Computed values

Cu₃BaO₄ (Cmmm), ε = +4.5% along [001], all other strain components zero
functional: r2SCAN
remark: doubtful: two programs disagree under PBEsol
magnetic moment per atom: 0.12 Bohr magnetons per atom

GaCo₂CrC (P4/mmm)
functional: HSE06
magnetic moment per atom: 1.15 Bohr magnetons per atom

GaRhEu (P4/nmm)
functional: HSE06
magnetic moment per atom: 2.35 Bohr magnetons per atom

WNiO₄ (P2/c)
functional: HSE06
remark: not the ground state
magnetic moment per atom: 0.33 Bohr magnetons per atom

V₂Ni₃O₈ (P-1)
functional: vdW-DF-cx
magnetic moment per atom: 0.31 Bohr magnetons per atom

InAg₂PdCo (P3m1)
functional: LDA (VWN)
magnetic moment per atom: 0.36 Bohr magnetons per atom

Cu₂FeCd₃O₆ (C2/m)
functional: LDA
magnetic moment per atom: 0.29 Bohr magnetons per atom

Cu₅Cr (Cmmm)
functional: WC
magnetic moment per atom: 0.00 Bohr magnetons per atom

RhLi₃O₄ (Cmmm), biaxially strained by +2% in the (010) plane
functional: r2SCAN
magnetic moment per atom: 0.00 Bohr magnetons per atom

Mn₂AsPSe₈ (P-1)
functional: HSE06
magnetic moment per atom: 0.40 Bohr magnetons per atom

L12 AlNi₃, biaxially strained by -0.8% in the (001) plane
functional: WC
magnetic moment per atom: 0.09 Bohr magnetons per atom
experimental value: unstrained AlNi3 (Pm-3m): saturation moment per atom = 0.0563 μB (magnetization measurement)

MnTiBa₂Se₆ (P-3m1), +2.25% (0001) biaxial strain, out-of-plane dimension fixed
functional: r2SCAN
remark: not the ground state
magnetic moment per atom: 0.30 Bohr magnetons per atom

AlRuO₄ (P2₁/c)
functional: HSE06
magnetic moment per atom: 0.17 Bohr magnetons per atom

Sr2CaRuO6 (I4/m)
functional: rev-vdW-DF2
magnetic moment per atom: 0.20 Bohr magnetons per atom

PdIrO₄ (Cmmm), +2.25% (001) biaxial strain, out-of-plane dimension fixed
functional: PBEsol
magnetic moment per atom: 0.11 Bohr magnetons per atom

TiMnCu₂S₂Se₂ (Fmm2)
functional: PBEsol
remark: not the ground state
magnetic moment per atom: 0.62 Bohr magnetons per atom

VHfS₂Te₂ (P-6m2)
functional: rVV10
magnetic moment per atom: 0.15 Bohr magnetons per atom

InCrAu₂O₄ (C2/m)
functional: PBEsol+U
remark: not the ground state
magnetic moment per atom: 0.00 Bohr magnetons per atom

Mg3MnSe2Te2 (R3m)
functional: HSE06
remark: not the ground state
magnetic moment per atom: 0.62 Bohr magnetons per atom

Au₅Mn (P-62m), sheared by +6.75% between the [0001] and [1-100] axes
functional: vdW-DF-cx
magnetic moment per atom: 0.71 Bohr magnetons per atom

Ni₂Mn₃ (Immm)
functional: optB86b-vdW
remark: doubtful
magnetic moment per atom: 0.00 Bohr magnetons per atom

IrBaSiO₆ (P312), ε = +2% along [11-20], all other strain components zero
functional: HSE03
magnetic moment per atom: 0.33 Bohr magnetons per atom

HfZrVNi (P4mm)
functional: r2SCAN
magnetic moment per atom: 0.47 Bohr magnetons per atom

Mg₂TaTi (P4/mmm)
functional: HISS
magnetic moment per atom: 0.30 Bohr magnetons per atom